Calculations on β-MoGe2 (I4/mmm) (+1% biaxial strain in the (001) plane) with DFT (LDA) yield an electronic DOS in a window of about ±0.2 eV centered on the Fermi energy of 0.267 states/eV per atom and a mean Fermi speed of 3.810 10⁵ m/s.
Calculations on cubic FeP (F-43m) with DFT (LDA) yield an electronic DOS in a window of about ±0.2 eV centered on the Fermi energy of 0.663 states/eV per atom and a mean Fermi speed of 4.065 10⁵ m/s.
With LAK, we obtain for CeIr5 (P6/mmm) an electronic DOS in a window of about ±0.2 eV centered on the Fermi energy of 1.131 states/eV per atom.
Calculations on L12 Fe3Al with DFT (r2SCAN) yield an electronic DOS in a window of about ±0.2 eV centered on the Fermi energy of 0.387 states/eV per atom, a mean Fermi speed of 3.645 10⁵ m/s, a spin polarization near E_F of -43.33 % and a largest local spin magnetic moment μ_spin of 2.535 μB. Measurements on Fe3Al (D03, Fm-3m) find an ordered moment of 1.46 μB (for Fe, 298 K, A site, neutron diffraction).
With DFT (PBE), we obtain for a sheet of TaAlS2Se2 an electronic DOS in a window of about ±0.2 eV centered on the Fermi energy of 0.181 states/eV per atom.
Calculations on monoclinic Se (C2/m) with r2SCAN+D3(BJ) (remark: doubtful: the k-mesh, or the interpolation on it, may be too coarse) yield an electronic DOS in a window of about ±0.2 eV centered on the Fermi energy of 0.115 states/eV per atom.
With DFT (r2SCAN), we obtain for tetragonal TaTiBa2O6 (P4/mmm) (+0.8% uniaxial strain along [001]) an electronic DOS in a window of about ±0.2 eV centered on the Fermi energy of 0.236 states/eV per atom, an E_strain of 0.605 meV atom⁻¹ and a stress along the uniaxial loading direction (positive for tension) of 1.981 GPa.
With r2SCAN+D4, we obtain for tetragonal In4Ba (I4/mmm) an electronic DOS in a window of about ±0.2 eV centered on the Fermi energy of 0.239 states/eV per atom.
Calculations on Cd2AsCl (R-3m) (at 4 GPa) with DFT (PBE) yield an electronic DOS in a window of about ±0.2 eV centered on the Fermi energy of 0.202 states/eV per atom and a mean Fermi speed of 6.030 10⁵ m/s.
Calculations on orthorhombic Ti2ZrSi2Ge (Cmmm) (+1.5% uniaxial strain along [100], other dimensions held) with rSCAN yield an electronic DOS in a window of about ±0.2 eV centered on the Fermi energy of 0.501 states/eV per atom, an E_strain of 2.537 meV atom⁻¹ and a stress along the uniaxial loading direction (positive for tension) of 3.293 GPa.
With r2SCAN+rVV10, we obtain for ThIr2 (Fd-3m) an electronic DOS in a window of about ±0.2 eV centered on the Fermi energy of 0.902 states/eV per atom.
With DFT (LDA), we obtain for trigonal NiMnAsBr (P3m1) (at 4 GPa) an electronic DOS in a window of about ±0.2 eV centered on the Fermi energy of 0.473 states/eV per atom, a mean Fermi speed of 2.888 10⁵ m/s, a spin polarization near E_F of 53.91 % and a largest local spin magnetic moment μ_spin of 3.564 μB.